First-principles data

cubic Ag₃Ge (space group Pm-3m) by rSCAN => density of states within about 0.2 eV of the Fermi level 0.303 states/eV per atom, mean Fermi velocity 10.96 10⁵ m/s
trigonal Al₂Ga₂PN₃ (space group P3m1) by DFT (PBEsol) => density of states within about 0.2 eV of the Fermi level 0.071 states/eV per atom, shear modulus (Hill average) 69.30 GPa, Young's modulus (Hill average) 179.6 GPa, elastic constant C11 239.4 GPa, elastic constant C12 100.2 GPa, elastic constant C13 86.51 GPa
orthorhombic NaLaBaS₃ (space group Cmcm) by hybrid DFT (HSE06) => calculated band gap 3.0 eV
tetragonal MgCu₂GeSe₄ (space group I-4) by SCAN => calculated smallest direct gap 0.432 eV
TeSO6 (space group R-3) by RPA@r2SCAN => formation energy -0.6 eV per atom
trigonal SnCdTeO₆ (space group P312) by DFT (r2SCAN) (remark: without LO-TO splitting) => highest zone-center phonon frequency 684 cm⁻¹
tetragonal SnMgNa₂Se₄ (space group I-4) by DFT (r2SCAN) => mean electron effective mass 0.31 electron masses
tetragonal HfZnSb (space group P4/nmm) by PET-OMat-S (machine-learned potential) => volume 21 Å³ per atom
tetragonal Fe₂LaP₂ (space group I4/mmm), under an applied pressure of 6 GPa by vdW-DF2 => volume 16 Å³ per atom
tetragonal PbKSb (space group P4/nmm) by DFT (r2SCAN) => calculated band gap 0.0 eV
rhombohedral Mn₃CrTa₂ (space group R-3m) by DFT (PBEsol) => formation energy -0.2 eV per atom
orthorhombic Hf₂BC (space group Amm2) by PET-MAD-S 1.6 (machine-learned potential) (remark: without LO-TO splitting) => highest zone-center phonon frequency 582 cm⁻¹
V2Pb (space group I4/mmm) by DFT (PBEsol) => elastic Debye temperature 337.5 K
tetragonal AgPdSc₂ (space group P4/mmm) by vdW-DF-cx => density of states within about 0.2 eV of the Fermi level 0.838 states/eV per atom, mean Fermi velocity 4.555 10⁵ m/s
cubic ZnAg₂Hf (space group Fm-3m) by DFT (PBEsol) => formation energy -0.1 eV per atom
SrScGa (space group P4/nmm), on the lattice of SrScSn by hybrid DFT (HSE06) => density of states within about 0.2 eV of the Fermi level 0.330 states/eV per atom